- Si(100)-(2×1), with one Cl on each dimer atom, etch step (*Si)2(*SiCl)SiCl + HCl(g) → (*Si)2SiCl2 + *SiHCl (HCl breaking the Si-Si dimer bond; doped with P; P in place of a subsurface Si, two bonds from the site), 1.18 nm² cell: HSE06-D3(BJ)//r2SCAN+rVV10 (remark: r2SCAN+rVV10 missed its lab check on barriers; a state is metallic, and so sensitive to the k-mesh; for very heavy doping, and the dopant's effect is uncertain by about 0.1 eV; its electronic state is in doubt) ΔE‡ relative to the adsorbed reactants 1.91 eV, transition-state energy minus the sum of the isolated reactant energies 1.75 eV, reverse barrier 1.72 eV, overall barrier height (largest energy of any state relative to any preceding state) 1.91 eV
- amorphous SiO2 with 4.1 OH per nm², carrying the product of Ru(chd)(CO)3 → Ru(chd)(CO)2* + CO, reaction Ru(chd)(CO)2* + H2 → RuH(CO)2(chd·H)*, in-plane cell area 1.45 nm²: r2SCAN+rVV10 (remark: not checked against measurements; one patch of a glass that a learned potential made; the precursor's own reaction is doubtful; the slab has a lower form) transition-state energy relative to the adsorbed state 1.36 eV, transition-state level, with the zero of energy at the separated reactants 1.35 eV, E(adsorbed products) − E(separated reactants) -0.16 eV